At the optB88-vdW level, Al3CoNiRh in P3m1, #156 shows a net magnetization of 0.0 Bohr magnetons per atom.